Crystal & Symmetry & System & Method & Remark & Result \\
\hline
rhombohedral Al2 Ga1 In1 O6 & R3, no. 146 & neutral Ga-site vacancy (VGa), supercell size: 40 atoms & revPBE+D3(BJ) & - & total spin magnetic moment of the cell 3 μ_B; largest atomic spin magnetic moment 0.470 μ_B \\
orthorhombic Au1 K1 S1 & Cmcm, no. 63 & S-site P (PS), on 1 of 8 sublattice sites & PBE & - & total spin magnetic moment of the cell 1 μ_B; largest atomic spin magnetic moment 0.693 μ_B \\
hexagonal ordered AlSe$_{0.5}$S$_{0.5}$ & P$\bar{6}$m2, no. 187 & neutral Al-on-Se antisite (AlSe), supercell size: 32 atoms & LDA & doubtful: the moment doesn't fit the electron count, so bands are partly filled on this k-mesh & total spin magnetic moment of the cell 0.757 μ_B; largest atomic spin magnetic moment 0.039 μ_B \\
cubic SrF2 & Fm-3m & Se substituting for F, 1 in 16 & r2SCAN & - & total spin magnetic moment of the cell 1 μ_B; largest atomic spin magnetic moment 0.496 μ_B \\
3C-aluminum nitride & - & neutral N-site vacancy (VN), supercell size: 54 atoms & PBE & - & total spin magnetic moment of the cell 0.948 μ_B; largest atomic spin magnetic moment 0.011 μ_B \\
hexagonal Na$_{3}$As (sodium arsenide) & P6$_{3}$/mmc, no. 194 & neutral Na-on-As antisite (NaAs), supercell size: 24 atoms & PBE & doubtful & total spin magnetic moment of the cell 0.190 μ_B; largest atomic spin magnetic moment 0.004 μ_B \\
NiPS3 & C2/m & neutral C interstitial, 30-atom cell & r2SCAN+rVV10 & - & total spin magnetic moment of the cell 0.000 μ_B; largest atomic spin magnetic moment 1.365 μ_B \\
rhombohedral ordered In$_{0.4}$Ga$_{0.6}$N & R3m, no. 160 & neutral N-site vacancy (VN) (site 1 of 5), supercell size: 30 atoms & PBE & doubtful & total spin magnetic moment of the cell 0.000 μ_B; largest atomic spin magnetic moment 0.000 μ_B \\
In2GaAlN4 & Pm & Mg substituting for Al, 1 in 4 & AM05 & doubtful & total spin magnetic moment of the cell 0.000 μ_B; largest atomic spin magnetic moment 0.000 μ_B \\
rhombohedral As3 Ga2 In2 P1 & R3m, no. 160 & As-site Ge (GeAs) (next to 1 Ga and 3 In), 16.7% Ge substitution & PBEsol & doubtful & total spin magnetic moment of the cell 0.173 μ_B; largest atomic spin magnetic moment 0.056 μ_B \\
cubic strontium stannate & - & Sn-site Bi (BiSn), on 1 of 8 sublattice sites & PBE+D3(BJ) & doubtful & total spin magnetic moment of the cell 0.407 μ_B; largest atomic spin magnetic moment 0.076 μ_B \\
trigonal Cd3 S2 Te1 & P3m1, no. 156 & Te-site Bi (BiTe), biaxially strained by -3% in the ordered crystal's own (0001) plane, 1 out of 4 & r2SCAN & doubtful: the moment doesn't fit the electron count, so bands are partly filled on this k-mesh & total spin magnetic moment of the cell 0.667 μ_B; largest atomic spin magnetic moment 0.206 μ_B \\
monoclinic Al1 As2 In4 P3 & Cm, no. 8 & neutral P-site vacancy (VP) (next to 1 Al and 3 In), supercell size: 30 atoms & r2SCAN & doubtful & total spin magnetic moment of the cell 0.333 μ_B; largest atomic spin magnetic moment 0.028 μ_B \\
CsNbWO6 & Imma & neutral O vacancy (next to 2 Nb), 36-atom cell & PBEsol & doubtful & total spin magnetic moment of the cell 1.996 μ_B \\
trigonal La5 O9 Y1 & P3m1, no. 156 & La-site Zr (ZrLa) (site 1 of 5), 6.67% Zr substitution & PBE & doubtful & total spin magnetic moment of the cell 0.401 μ_B; largest atomic spin magnetic moment 0.034 μ_B \\
cubic sodium bismuthide & - & Bi-site Ge (GeBi), on 1 of 8 sublattice sites & PBE+D3 & - & total spin magnetic moment of the cell 1.073 μ_B; largest atomic spin magnetic moment 0.431 μ_B \\
Ta2O5 & Cmmm & N substituting for O (site 3 of 3), under +0.8% of biaxial strain in the (001) plane, 20% N & r2SCAN & - & total spin magnetic moment of the cell 1 μ_B; largest atomic spin magnetic moment 0.569 μ_B \\
InGaO3 & R3c & Zn substituting for Ga, 25% Zn & r2SCAN+D3(BJ) & - & total spin magnetic moment of the cell 1 μ_B; largest atomic spin magnetic moment 0.163 μ_B \\
cubic Ni4 O8 Si1 Ti1 & F$\bar{4}$3m, no. 216 & Ni-site Bi (BiNi), on 1 of 8 sublattice sites & optB86b-vdW+U & - & total spin magnetic moment of the cell 13 μ_B; largest atomic spin magnetic moment 1.795 μ_B \\
hexagonal Br2 P1 Pb2 Rb1 & P$\bar{6}$m2, no. 187 & Br-site Se (SeBr), 25% Se substitution & PBE & doubtful & total spin magnetic moment of the cell 0.183 μ_B; largest atomic spin magnetic moment 0.063 μ_B \\
hexagonal Li2 Mg1 Pb1 & P6$_{3}$/mmc, no. 194 & neutral Mg-site vacancy (VMg), supercell size: 24 atoms & r2SCAN & doubtful: the moment doesn't fit the electron count, so bands are partly filled on this k-mesh & total spin magnetic moment of the cell 1.188 μ_B; largest atomic spin magnetic moment 0.091 μ_B \\
rhombohedral ZnSiN$_{2}$ (zinc silicon nitride) & R3m, no. 160 & neutral interstitial N (N$_\text{i}$), supercell size: 28 atoms & PBEsol & doubtful: the moment doesn't fit the electron count, so bands are partly filled on this k-mesh & total spin magnetic moment of the cell 0.509 μ_B; largest atomic spin magnetic moment 0.052 μ_B \\
BiSbTe3 & - & Sn substituting for Bi in a sheet, 1 in 4 & PBE+D3 & doubtful: the moment doesn't fit the electron count, so bands are partly filled on this k-mesh & total spin magnetic moment of the cell 0.777 μ_B; largest atomic spin magnetic moment 0.076 μ_B \\
monoclinic Al5 In1 N6 & P2/m, no. 10 & neutral Al-site vacancy (VAl) (site 3 of 3), supercell size: 24 atoms & LDA & doubtful & total spin magnetic moment of the cell 0.011 μ_B; largest atomic spin magnetic moment 0.002 μ_B \\